[PbF4]²⁻(aq) (singlet seesaw complex) was studied in B3LYP-D4/C-PCM with no outer waters, where its shortest bonded Pb–F distance equals 2.257 angstrom and its largest lead–fluorine bond distance equals 2.413 angstrom.